rev-vdW-DF2 run on YSiBr (P-3m1) finished: average volume per atom = 25 A^3/atom
HSE06 hybrid DFT run on Ba2Mg3MnSb4 (P3m1) finished: theoretical bandgap energy = 1.2 eV
r2SCAN meta-GGA run on Ce4MgRh6Ge6 (Im-3m) finished: mass per unit volume = 8.40 g/cc, energy above the convex hull of competing phases = -11 meV per atom, cohesive energy (E_coh) = 5.24 eV per atom, density of states at the Fermi level = 0.79 per eV per atom
r2SCAN meta-GGA run on lithium palladium platinum hydride (Li2PdPtH2) (Pmmm) finished: net magnetization = 0.0 Bohr magnetons per atom
rev-vdW-DF2 run on BeIBr (Pmm2) finished: mass per unit volume = 4.32 g/cc, energy above the convex hull of competing phases = 50 meV per atom
HSE06 hybrid DFT run on Sr4SiI4 (C2/m) finished: theoretical smallest direct band-gap energy Eg,dir = 1.03 eV
r2SCAN meta-GGA run on AuRhO2 (P63/mmc) finished: average volume per atom = 13 A^3/atom
r²SCAN, of the electrons alone, at long wavelengths run on bismuth trifluoride (P63/mmc) finished: birefringence magnitude = 0.032, real part of the refractive index = 1.911; vs lab value: BiF3 (cubic, Fm-3m): refractive index = 1.74 (at 589 nm)